Q: What does DFT-PBEsol give for ZnCuAgGeTe₄ [I4̄] (biaxial ε∥ = +1%, (001) plane)?
A: The average DOS within approximately ±0.2 eV of the Fermi level is 0.119 states/eV per atom, the elastic strain energy is 0.886 meV per atom and the average in-plane stress (σxx + σyy)/2 (tensile > 0) is 0.517 GPa.

Task: estimate the DFT (LDA) result for Zn₈S₃Se₄Te [P4/mmm] (remark: doubtful).
Answer: average DOS within approximately ±0.4 eV of the Fermi level 0.324 states/eV per atom

Task: estimate the RPA@r²SCAN result for MoNb₂Al [P4/mmm].
Answer: relative energy vs. the Immm polymorph -28.43 meV per atom

Q: What does DFT-HSE06 give for PbSnAlKO₆ [R3]?
A: The crystal density is 6.448 g cm⁻³, the average distance from each atom to its closest neighbor is 2.020 Å, the a-axis lattice constant is 5.413 Å, the cell parameter along the c axis is 14.86 Å and the mean distance between the potassium site and the 6 closest atoms is 2.631 Å.

Task: estimate the DFT (LDA) result for AlRuSr₂O₆ [Fm3̄m] (biaxial ε∥ = +1%, (001) plane) (remark: not the ground state).
Answer: magnetic moment 0.1 μB per atom

Q: What does DFT-HSE06 give for CaSn2O5 [C2/c]?
A: The average distance from the Sn site to its first coordination shell is 2.011 Å.

Q: What does PET-OMat-S (machine-learned potential) give for Ba2MnSe4 [Fmmm] (-1% uniaxial strain along [100]) (remark: not the ground state)?
A: The elastic strain energy is 0.442 meV per atom and the axial stress under uniaxial loading (tensile positive) is -0.502 GPa.

Task: estimate the r²SCAN+rVV10 result for PtSn₂HfS₈ [P3m1] (biaxial ε∥ = +1.2%, (0001) plane).
Answer: strain component in the direction normal to (0001) -1.006 %

Q: What does DFT-HSE06 give for Sn3Ge2SiN8 [R3m] (+1% uniaxial strain along [1-100])?
A: The a-axis lattice constant is 6.076 Å, the cell parameter along the c axis is 14.74 Å, the crystal density is 6.825 g cm⁻³, the average distance from each atom to its closest neighbor is 1.927 Å, the shortest Si nearest-neighbour distance is 1.781 Å and the longest center-to-vertex distance in the Si coordination polyhedron is 1.856 Å.

Task: estimate the DFT-PBEsol result for AuFe₂Y₃ [P4/mmm] (same cell size and shape as Y₃Ru₂Au).
Answer: average DOS within approximately ±0.2 eV of the Fermi level 1.327 states/eV per atom, DOS spin polarization near EF -58.91 % and highest spin moment of any atom 1.781 μ_B

Q: What does r²SCAN+D3(BJ) give for α-CF₄ [C2/c] (biaxial ε∥ = +1%, (001) plane)?
A: The elastic strain energy is 0.110 meV per atom and the average in-plane stress (σxx + σyy)/2 (tensile > 0) is 0.147 GPa.

Task: estimate the DFT-r2SCAN result for LiHg₉ [Pmmm].
Answer: formation energy from the elements -0.1 eV atom⁻¹

Q: What does WC give for AlAu₄Ca₅ [P4/mmm] (same cell size and shape as Ca₅Au₄In)?
A: The average DOS within approximately ±0.2 eV of the Fermi level is 0.708 states/eV per atom.

Task: estimate the DFT (LDA) result for Nb2RuIrO8 [Imm2].
Answer: average DOS within approximately ±0.4 eV of the Fermi level 0.351 states/eV per atom, DOS spin polarization near EF -6.62 % and highest spin moment of any atom 0.256 μ_B

Q: What does HISS give for C6H12N2S4 [P-1] (at 1 GPa)?
A: The calculated direct gap Eg,dir is 1.479 eV.

Task: estimate the DFT-PBEsol result for CrPt2Ag [P4/mmm].
Answer: formation energy from the elements -0.2 eV atom⁻¹